Computed values

## Mg2GeSe4 (I-42m, No. 121)
DFT-r2SCAN results
computed energy gap: 2.4 eV
expt.: Mg2GeSe4 (orthorhombic, Pnma): band gap = 2.02 eV (single crystal)

## 3R-moly disulfide, under uniaxial strain of +1.5% in the [11-20] direction
B3LYP results
computed energy gap: 1.8 eV

## potassium thallium oxide KTlO2 (P-3m1, No. 164), keeping the KInO2 lattice
DFT-HSE06 results
computed energy gap: 2.4 eV

## SrPdAuSi2 (I-4m2), +1.2% uniaxial strain along [110]
LDA (VWN) results
computed energy gap: 0.0 eV

## rhombohedral elemental antimony, sheared by +2.25% between the [1-100] and [0001] axes
r2SCAN+D3(BJ) results
computed energy gap: 0.0 eV
expt.: unstrained Sb (amorphous): band gap = 0.1 eV

## intermetallic Hf2Ti3Rh (R-3m, No. 166)
DFT-HSE06 results
computed energy gap: 0.0 eV

## rhombohedral double perovskite Ba2BiSbO6
DFT-r2SCAN results
computed energy gap: 2.3 eV

## intermetallic Sc4TiVNi6 (C2/m, No. 12), 10 GPa
optB86b-vdW results
computed energy gap: 0.0 eV

## intermetallic LuRuIn5 (P4/mmm, No. 123), keeping the LaRuIn5 lattice
DFT-HSE06 results
computed energy gap: 0.0 eV

## cesium sodium titanium telluride Cs2Na2TiTe4 (C222, No. 21)
DFT-r2SCAN results
computed energy gap: 1.6 eV

## BaAu2SiSe4 (I222, No. 23)
DFT (LDA) results
computed energy gap: 0.7 eV

## Th3Te3H3IBr2 (Cm, No. 8), keeping the Th3Se3H3IBr2 lattice
HISS results
computed energy gap: 2.7 eV